Computed values

Formula	Symmetry	Case	Theory	Remark	Result
Fe	-	(110) surface slab, with a thickness of about 10 Å	DFT (PBE)	-	N(E) within ~0.2 eV of EF 1.158 states/eV per atom; spin polarisation of the electronic states near the Fermi level 13.56 %; highest spin moment of any atom 2.515 μ_B
CeSn3	-	(111) film, about 8 Å thick, with La for the outermost Ce	DFT (PBE)	doubtful	N(E) within ~0.2 eV of EF 0.842 states/eV per atom
TaC	-	(001) film, about 11 Å thick, with V for the outermost Ta	optB88-vdW	-	N(E) within ~0.2 eV of EF 0.468 states/eV per atom
CoPdNi(110) surface	I4mm, tetragonal	t_film = 7.3 Å	DFT (PBE)	-	N(E) within ~0.2 eV of EF 1.199 states/eV per atom; spin polarisation of the electronic states near the Fermi level -76.17 %; highest spin moment of any atom 2.016 μ_B